Computed values

Within r2SCAN meta-GGA, NiCu5Zn2 (P4/mmm) is found to have a field gradient Vzz (Ni) of -2.24 ×10²¹ V/m², a field gradient's asymmetry (Ni) of 0.00, a quadrupole coupling size (Ni) of 8.78 MHz and a highest NQR line (Ni) of 4.39 MHz.
TlBaNbS4 (Pnma) was studied in r2SCAN+rVV10, where its field gradient Vzz (Tl) equals -3.61 ×10²¹ V/m², its field gradient's asymmetry (Tl) equals 0.34, its field gradient Vzz (Ba) equals 7.44 ×10²¹ V/m², its field gradient's asymmetry (Ba) equals 1, its quadrupole coupling size (Ba) equals 42.5 MHz and its highest NQR line (Ba) equals 24.5 MHz.